## tetragonal AgRhAl4Cu4 [P4/m, #83]
PET-MAD-S 1.6 (machine-learned potential) results
remark: doubtful: the cell and its end members may not have kept one structure
enthalpy of mixing ΔH_mix from the P4/m end members RhAl2Cu2 and AgAl2Cu2: -88.80 meV atom⁻¹